Simulation summary

crystal, symmetry, functional, result
GaNO2Zn2, P6_3mc, hybrid DFT (HSE06), theoretical band gap 2.51 eV
trigonal MgBe2N2 (0001) deposited on hexagonal ZnO (11-20), -, r²SCAN+rVV10, work of separation 1.72 J/m²; shortest distance across 1.65 Å; interface dipole -0.428 eV